First-principles data

| formula | symmetry | functional | result |
|---|---|---|---|
| B₃CNb₃ | No. 63 | DFT-r2SCAN | elastic constant (C44) 181 GPa; elastic constant (C55) 259 GPa; elastic constant (C66) 192 GPa |
| Ni2AuSe3 | P-3m1 | DFT-HSE06 | calculated band gap 0.00 eV |
| Mg2GeS4 | I-42m | DFT-r2SCAN | electron effective mass 0.85 m_e |
| AlAu₆Sn | No. 12 | DFT-r2SCAN | colour CIELAB (L*) 86; colour CIELAB (a*) 1; colour CIELAB (b*) 3; colour CIELAB (C*) 4 |